TiPtCuZn in F-43m, No. 216 by r2SCAN -> volume 14 Å³ per atom
Pr2Bi in I4/mmm, No. 139 by r2SCAN+rVV10 -> volume 33 Å³ per atom